DFT results

NdMnSbO (space group P4/nmm), at 300 K / r2SCAN / lattice thermal conductivity κ_L of an individual 100 nm crystallite along the a axis 5.4 W/mK / lattice thermal conductivity along the b axis within a single 100 nm grain 5.4 W/mK / lattice thermal conductivity κ_L of an individual 100 nm crystallite along the c axis 1.6 W/mK